First-principles data

| Crystal | Symmetry | Method | Bulk modulus by the RPA [GPa] |
|---|---|---|---|
| hexagonal Y2CTe | P63/mmc, #194 | the RPA on the bulk modulus (on r2SCAN's orbitals) | 94.2 |
| orthorhombic Ti3NbC4 | Cmmm, #65 | the RPA on the bulk modulus (on r2SCAN's orbitals) | 273 |
| trigonal Ti6O | P-31c, #163 | the RPA on the bulk modulus (on r2SCAN's orbitals) | 136 |
| hexagonal Ti4AlC3 | P63/mmc, #194 | the RPA on the bulk modulus (on r2SCAN's orbitals) | 176 |
| rhombohedral TiNbC2 | R-3m, #166 | the RPA on the bulk modulus (on r2SCAN's orbitals) | 283 |
| rhombohedral Na4BaAs2 | R-3m, #166 | the RPA on the bulk modulus (on PBEsol's orbitals) | 28.6 |
| NaCd2InTe4 | I-42m | the RPA on the bulk modulus (on PBEsol's orbitals) | 34 |
| B2 ScIr | - | the RPA on the bulk modulus (on r2SCAN's orbitals) | 184 |
| tetragonal Li8Bi2Te | I4/mmm, #139 | the RPA on the bulk modulus (on r2SCAN's orbitals) | 31 |
| TiPd6Cu | P4/mmm | the RPA on the bulk modulus (on r2SCAN's orbitals) | 192 |
| tetragonal SrCoGe3 | I4mm, #107 | the RPA on the bulk modulus (on r2SCAN's orbitals) | 85.9 |
| La2MgNiO6 | R-3 | the RPA on the bulk modulus (on r2SCAN's orbitals) | 167.8 |